{"formula": "Co2Ge2Y", "sg": "No. 139", "xc": "PET-OMat-S (machine-learned potential)", "average volume per atom [A^3/atom]": 15.9}
{"formula": "chalcopyrite cadmium germanium phosphide", "sg": "No. 122", "case": "(001)-plane biaxial strain: +4.5%", "xc": "hybrid DFT (HSE06)", "a-axis length [Å]": 6.021, "cell length c [Å]": 10.25, "ρ [g/cc]": 4.416, "average nearest-neighbor distance [Å]": 2.422, "shortest Cd nearest-neighbour distance [Å]": 2.630, "first-shell Cd bond distance (max.) [Å]": 2.630, "experiment": "unstrained CdGeP2 (chalcopyrite, I-42d): a = 5.741, c = 10.775 Å (298 K), density = 4.48 g/cm³"}
{"formula": "AgCuO3Sb", "sg": "No. 7", "case": "P = 2.5 GPa", "xc": "PET-OMat-S+D3(BJ) (machine-learned potential)", "average volume per atom [A^3/atom]": 12.8}
{"formula": "ordered Hg0.75Mg0.25S", "sg": "No. 38", "xc": "SOGGA11", "average volume per atom [A^3/atom]": 27.5}
{"formula": "BaLiSe3Y", "sg": "No. 11", "xc": "DFT (PBEsol)", "average electron effective mass [mₑ]": 0.43}
{"formula": "CoCuRbTe2", "sg": "No. 119", "xc": "DFT (r2SCAN)", "formation energy from the elements [eV per atom]": -0.45}
{"formula": "Ag9Cu", "sg": "No. 12", "case": "+2% uniaxial deformation along [001]", "xc": "EAM (force field)", "strain energy [meV/atom]": 1.449, "uniaxial stress (tension positive) [GPa]": 1.330}
{"formula": "In4Se7Sn", "sg": "No. 164", "xc": "r2SCAN+rVV10", "stiffness matrix element C44 [GPa]": 12.33, "ν_H": 0.298}
{"formula": "HfK2Li2Te4", "sg": "No. 12", "xc": "DFT (r2SCAN)", "formation energy from the elements [eV per atom]": -1.19}
{"formula": "PX-phase lead titanate", "case": "P = 10 GPa", "xc": "DFT (r2SCAN)", "volumetric change [%]": -11.07}
{"formula": "9R Li", "sg": "R-3m", "xc": "DFT (PBEsol)", "elastic-constant Debye temperature T_D [K]": 348.1, "experiment": "Li (Im-3m): Debye temperature = 352 K"}
{"formula": "Hf8PdRu3", "sg": "No. 123", "xc": "DFT (r2SCAN)", "formation energy from the elements [eV per atom]": -0.50}